DFT results

| formula | system | functional | remark | result |
|---|---|---|---|---|
| Ta₂O₅ in non-crystalline form | reaction Ta-O + CH3OH → Ta-OCH3 + H-O of one molecule with one Ta-O bond, prior to gas exposure, at one typical 1.84 Å bond between the Ta to be attacked (bound to 6 O) and the leaving O (bound to 2 Ta, bond angle 145°) | r2SCAN+rVV10 | a learned potential made the glass | atoms-in-molecules (AIM) charge on the Ta undergoing attack 2.94 e; partial charge (Bader) on the leaving O -1.14 e |
| Ta₃N₅ in non-crystalline form | reaction Ta-N + H2S → Ta-SH + H-N of one molecule with one Ta-N bond, at one 2.09 Å bond picked as typical, with the attacked Ta bonded to 5 N, and the leaving N to 4 Ta at angles of 97°, 99° and 148° to the bond, with the molecule beside it, before it reacts | r2SCAN+rVV10 | a learned potential made the glass; other bonds change too | atoms-in-molecules (AIM) charge on the Ta undergoing attack 2.51 e; partial charge (Bader) on the leaving N -1.58 e; Bader charge q of the S from the incoming molecule 0.05 e; Bader charge q(H) of the transferred atom -0.05 e |